GdAgO2 (R-3m) by r²SCAN → calculated band gap 2.70 eV
WPt2 (Immm), +2% biaxial strain in the (001) plane by OFR2 → calculated band gap 0.00 eV